[PBEsol] Ba₂CdS₃ in Pnma, #62, under +3.6% shear between [100] and [001]: energy relative to the unstrained structure = 2.802 meV per atom, τ = 0.911 GPa
[PBEsol] In₆AlSb₇ in R3m, #160, -1% strain applied along the [0001] axis: energy relative to the unstrained structure = 0.755 meV per atom, uniaxial stress σ (positive in tension) = -0.698 GPa
[PET-OMat-S (machine-learned potential)] Ag₇Zr₆F₃₁ in R3̄, #148, +0.5% strain applied along the [112̄0] axis: energy relative to the unstrained structure = 0.074 meV per atom, uniaxial stress σ (positive in tension) = 0.365 GPa
[PBEsol] magnesium boron nitride in P4/mmm, #123, +1.5% strain applied along the [001] axis: energy relative to the unstrained structure = 1.787 meV per atom, uniaxial stress σ (positive in tension) = 3.699 GPa
[r2SCAN] Hg₄SSe₂Te in R3m, #160, (101̄0)-plane biaxial strain: +1.5%: energy relative to the unstrained structure = 2.427 meV per atom, average in-plane stress (tensile positive) = 0.917 GPa
[r2SCAN] Pd₂AlSn in P2₁/c, #14, -2.4% strain applied along the [001] axis (remark: doubtful): energy relative to the unstrained structure = 3.482 meV per atom
[PBEsol] CuAgGeS₃ in Cm, #8, (001)-plane biaxial strain: -1.5%: energy relative to the unstrained structure = 2.440 meV per atom, average in-plane stress (tensile positive) = -1.275 GPa
[PBEsol] Cu₂InGa₄ in C2/m, #12, (100)-plane biaxial strain: -3% (remark: doubtful): energy relative to the unstrained structure = 10.90 meV per atom